Calculated properties

When CaLaPt2Ni6B2 in P6/mmm is calculated with TPSS, the density of states within about 0.4 eV of the Fermi level is 0.458 states/eV per atom.
We ran MS0 on TlFeCl6 in R-3 and found that its volume is 24 Å³/atom.
When Hf3PtS2Se6 in P2/m (uniaxial strain ∥ [010]: +1%) is calculated with r²SCAN+D3(BJ), the energy relative to the unstrained cell is 0.955 meV/atom and the uniaxial stress, positive in tension is 1.351 GPa.
When PdSiS in Pca21 is calculated with MACE-MPA-0 (machine-learned potential), the bulk modulus is 82 GPa.